At the r2SCAN level, Zn substituting for Al in Zr3In2Al in P4/mmm (1 in 4) shows a density of states N(E) averaged over approximately E_F ± 0.4 eV of 0.630 states/eV per atom.
According to rev-vdW-DF2, a neutral tantalum-on-tungsten antisite defect in rhombohedral Ta-V-W compound Ta₂V₃W in R-3m, #166 (24 atoms per supercell) has a density of states N(E) averaged over approximately E_F ± 0.4 eV of 0.904 states/eV per atom.